HSE06 run on BaMn2TiSi2O10 [P2_1/m] finished: computed band gap = 1.7 eV
HSE06 run on Cs3CoCl5 [I4/mcm] finished: highest Co on-site moment magnitude within atom-centered spheres = 2.59 Bohr magnetons [expt.: ordered moment = 3.2 μB (tetragonal, for Co, neutron diffraction)]
r2SCAN run on FeB [Cmcm] finished: electric field gradient Vzz at Fe = -2.26 ×10²¹ V/m², (Vxx − Vyy)/Vzz at the Fe site = 0.12, electric field gradient Vzz at B = -0.27 ×10²¹ V/m², (Vxx − Vyy)/Vzz at the B site = 0.98, magnitude of the B quadrupole coupling constant = 0.267 MHz, position of the highest-frequency peak in the boron NQR spectrum = 0.153 MHz
HSE06 run on Rb3NaAg2Sb2 [Pm] finished: computed Eg^dir = 1.69 eV, computed band gap including spin-orbit coupling = 1.46 eV, computed minimum direct band gap with spin-orbit coupling = 1.64 eV
r2SCAN run on HfCo3Al2 [P-3m1] finished: mean Bader effective charge QB of Hf = 1.44 e, mean Bader effective charge QB of Co = -1.58 e, mean Bader effective charge QB of Al = 1.66 e
HSE06 run on KHg2SeBr8 [P-1] finished: computed band gap = 1.2 eV
r2SCAN+U run on Ni3Mn2Ti(PO4)6 [P1] finished: hole eff. mass (4° from a) = 16 m0
r2SCAN run on sinoite (Si2ON2) finished: hole mass along the b-axis = 2.2 m0, effective mass of holes in the a direction = 2.6 m0, effective mass of holes in the c direction = 5.7 m0